{"formula": "LaTaON2", "sg": "Fmmm", "case": "(110) surface", "xc": "r²SCAN", "ionisation energy [eV]": 4.82}
{"formula": "AuBi24S48Sb7", "sg": "P1", "xc": "r²SCAN+rVV10", "calculated E_gap [eV]": 0.80}
{"formula": "gadolinium nickel aluminum oxide (Gd7Ni8AlO16)", "sg": "P-1", "xc": "r²SCAN", "remark": "the magnetic order is undecided", "net magnetic moment μ [μ_B/atom]": 1.28}
{"formula": "zirconium zinc arsenide (Zr2ZnAs)", "sg": "Amm2", "xc": "r²SCAN", "V/N [Å³/atom]": 18.6}
{"formula": "Sc-Cu compound ScCu3", "sg": "I4/mmm", "case": "(112) facet", "xc": "the study of adsorption in BEEF-vdW (on RPBE's structures)", "BEEF-vdW ensemble spread of the S* binding energy [eV]": 0.26}
{"formula": "AuGaTe", "sg": "P21/c", "case": "(001) surface", "xc": "r²SCAN", "ionisation energy [eV]": 5.13}
{"formula": "Mg2AlSbN4", "sg": "Pmn21", "xc": "r²SCAN", "electron band mass [m_e]": 0.26}
{"formula": "Sc2SeS2", "sg": "Immm", "xc": "r²SCAN", "G [GPa]": 38, "elastic modulus [GPa]": 94}
{"formula": "actinium tin telluride (Ac2SnTe)", "sg": "I41/amd", "case": "(001) facet", "xc": "r²SCAN", "γ_surf [J/m^2]": 0.52}
{"formula": "barium scandium rhodium fluoride (Ba8ScRh7F40)", "sg": "P-1", "xc": "HSE06", "calculated SOC-corrected band gap [eV]": 2.62}
{"formula": "Na2O10Te2U", "sg": "C2/m", "xc": "HSE06", "calculated E_gap [eV]": 4.00}
{"formula": "Ti6C2N", "sg": "C2/m", "xc": "r²SCAN", "formation enthalpy [eV/atom]": -0.95}
{"formula": "dysprosium silver telluride (DyAgTe2)", "sg": "P-421m", "experimental value": "density = 7.5 g/cm³ (tetragonal, AgGdTe2 type, X-ray)", "xc": "HSE06", "volumetric mass density [g/cm3]": 7.34, "formation energy ΔE_cp relative to the most competing phases [meV/atom]": -6}
{"formula": "Li3O6SbZn2", "sg": "C2/m", "xc": "r²SCAN, averaged at 300 K, over all directions", "⟨m_h*⟩ [m_e]": 2.59}
{"formula": "CuHg2AlTe4", "sg": "Pmn21", "case": "(110) surface", "xc": "the study of adsorption in HSE06 (starting from r²SCAN's structures)", "HSE06 adsorption energy of CO [eV]": -0.41}
{"formula": "NbAsO4", "sg": "Pnna", "xc": "HSE06 with spin-orbit coupling where it matters, at 300 K", "m*_DOS,e (HSE06) [m_e]": 1.86}
{"formula": "zirconium molybdenum silicide (Zr2MoSi2)", "sg": "P4/mbm", "case": "(310) facet", "xc": "r²SCAN", "γ_surf [J/m^2]": 2.39}
{"formula": "Dy2O3", "sg": "P-3m1", "case": "interstitial F", "xc": "the study of a defect in DD-RSH-CAM (with r²SCAN's lattice and size correction)", "remark": "4f levels left out", "DD-RSH-CAM donor ionization energy [eV]": 4.39, "DD-RSH-CAM acceptor transition level of the defect relative to the valence band maximum [eV]": 2.52, "deepest defect level from the nearest band edge (DD-RSH-CAM) [eV]": 2.52}
{"formula": "α-calcium difluoride (111) surface", "experimental value": "CaF2 (Fm-3m): ionisation energy = 11.96 eV (printed as work function, counted from valence band top)", "xc": "r²SCAN+rVV10", "ionisation energy [eV]": 8.53}
{"formula": "Mg-Ir compound Mg2Ir", "sg": "I4/mmm", "xc": "r²SCAN", "G [GPa]": 55, "elastic modulus [GPa]": 136}
{"formula": "SSeSi", "sg": "P21/c", "xc": "r²SCAN+rVV10", "G [GPa]": 11, "elastic modulus [GPa]": 28}
{"formula": "hafnium tantalum nitride (HfTa3N6)", "sg": "P21/m", "case": "(30-1) facet, slab: large", "xc": "learned potential, on a structure that it relaxed and DFT didn't", "MLIP adsorption energy of H (MLIP-relaxed structure, no DFT relaxation) [eV]": -0.736}
{"formula": "Ba2O7Si2Zn (110) surface", "sg": "C2/c", "xc": "band alignment in G0W0 (on r²SCAN's bands)", "remark": "about 2.9 eV less on a face of like energy", "G0W0 ionization potential of the most stable surface [eV]": 8.58}
{"formula": "ordered Ta0.5Nb0.5O2", "sg": "C2/m", "xc": "HSEsol", "formation enthalpy [eV/atom]": -2.75}